DFT results

crystal, space group, functional, remark, theoretical band-gap energy [eV]
monoclinic Sr2IF3, C2/m, HSE06 hybrid DFT, -, 5.2
rhombohedral Sr4CrRe2O12, R-3m, HSE06 hybrid DFT, -, 0.0
ErCrB4, Pbam, HSE06 hybrid DFT, 4f levels left out, 0.0
NaGeNbO5, C2/c, HSE06 hybrid DFT, -, 4.5
Ag2CuSb, P4/mmm, HSE06 hybrid DFT, -, 0.0
monoclinic Mn2RhSe4, Cm, r2SCAN meta-GGA, -, 0.0
triclinic Hf7S12, P-1, r2SCAN meta-GGA, -, 0.0
rhombohedral Ba3HoInS6, R-3c, HSE06 hybrid DFT, 4f levels left out, 3.5